Computed values

RbI(110) [Fm3̄m]/Ag₂MoO₄(110) [Fd3̄m] stack
functional: r²SCAN+rVV10 with HSE06 band edges
valence offset (film less substrate): -0.0345 eV
conduction offset (film less substrate): 1.08 eV

Ga(100) [Cmce] deposited on InAs(111)A [F4̄3m], lattice match 2
functional: r²SCAN+rVV10
remark: this method failed a lab check: work of separation
work of separation: 1.10 J/m²

ZrC(100) [Fm3̄m] deposited on ZnS(110) [F4̄3m], lattice match 2
functional: r²SCAN+rVV10
shortest distance across: 1.84 Å
interface dipole: -0.866 eV

Ge(111) [Fd3̄m]/HfO₂(111) [Fm3̄m] stack
functional: r²SCAN+rVV10 with HSE06 band edges
valence offset (film less substrate): 3.19 eV
conduction offset (film less substrate): -1.57 eV
experimental value: the interface of Ge with HfO2: valence band offset = 3 eV (Ge's edge is the higher, MOCVD film, internal photoemission), conduction band offset = 2.2 eV (HfO2's edge is the higher, film, oxide grown by MBE, internal photoemission)

MgTi₂O₅(110) [Cmcm]/BiVO₄(010) [Pbcn] stack
functional: r²SCAN+rVV10 with HSE06 band edges
valence offset (film less substrate): -0.233 eV
conduction offset (film less substrate): 0.668 eV

Os(0001) on Y₂SiO₅(1̄11)
functional: r²SCAN+rVV10
spacing: 2.13 Å

β-Al₀.₂₅In₀.₂₅Ga₁.₅O₃/β-Al₀.₅In₀.₅GaO₃ on a (2̄01) β-Al₀.₂₅In₀.₂₅Ga₁.₅O₃ substrate
functional: a dielectric-dependent hybrid + SOC
remark: this method failed a lab check: barrier for holes
hole barrier from the first layer into the second: -0.251 eV

rhombohedral In₃O₁₂Sn₃Zr [R3, no. 146]
functional: r2SCAN meta-GGA
net magnetic moment: 0.00 μB/atom